Simulation summary

trigonal ScSiTe3 (space group P-31m) by rVV10 => volume per atom 31.1 Å^3/atom